First-principles data

We ran DFT (PBEsol) on CaRhSn (P4/nmm, No. 129) and found that its average DOS within approximately ±0.4 eV of the Fermi level is 0.636 states/eV per atom and its maximum phonon frequency at Γ (simulation cell) is 211.7 cm⁻¹.
When F6KPdRb2 (I4/m, No. 87) is calculated with DFT (LDA), the average DOS within approximately ±0.4 eV of the Fermi level is 0.324 states/eV per atom.
We ran vdW-DF-cx on MoTe6TiZr (R3, No. 146) and found that its average DOS within approximately ±0.4 eV of the Fermi level is 0.611 states/eV per atom, its spin polarization near the Fermi level is 0.85 % and its largest on-site spin moment is 0.985 Bohr magnetons.
We ran hybrid DFT (HSE06) on HfScTa2Ga2 (Imma) and found that its average DOS within approximately ±0.4 eV of the Fermi level is 0.533 states/eV per atom and its maximum phonon frequency at Γ (simulation cell) is 235.1 cm⁻¹.
We ran DFT (r2SCAN) on Al10TaW (P312, No. 149) and found that its average DOS within approximately ±0.4 eV of the Fermi level is 0.349 states/eV per atom.
When Ge2Pb3Si2Sn (C2, No. 5) is calculated with HISS, the average DOS within approximately ±0.4 eV of the Fermi level is 0.072 states/eV per atom.
We ran AM05 on Au2GaInLa2Zn4 (C222, No. 21) and found that its average DOS within approximately ±0.4 eV of the Fermi level is 0.620 states/eV per atom.
We ran r²SCAN+rVV10 on AgGaZr (P63/mmc, No. 194) and found that its average DOS within approximately ±0.4 eV of the Fermi level is 0.647 states/eV per atom.